Calculated properties

Compound	Space group	System	Theory	Remark	Local Arrhenius slope at 300 °C, as an activation energy, of the net-transport (not tracer) diffusivity of Ir in the a direction [eV]	log10 D_Ir (cm²/s) at 100 °C, ∥ a, net transport, not tracer	log10 D_Ir (cm²/s) at 300 °C, ∥ a, net transport, not tracer	log10 D_Ir (cm²/s) at 400 °C, ∥ a, net transport, not tracer
IrSi (iridium monosilicide)	Pnma, No. 62	at stoichiometry	PBEsol + transition-state theory with r2SCAN vibrations	the same calculation in r2SCAN missed its lab check on diffusion in compounds; the perfect crystal would probably distort at 0 K; a lower path may exist; the crystal distorts easily, so it may depend on the cell; may not be converged with the cell's size	4.03	-57.1	-38.1	-32.8